DFT results

zinc-blende GeSi in F-43m, interstitial Na / r2SCAN with HSE06 band edges + a hydrogenic model with r2SCAN's band mass (remark: a lower state may be missing) / E(0/+) - E_VBM 1.07 eV / E_CBM - E(0/+) 0.02 eV